{"compound": "cubic FeRhCoGa(110) surface", "space_group": "F-43m", "system": "d_slab = 6.2 Å", "method": "optPBE-vdW", "net magnetic moment [μB per atom]": 1.15}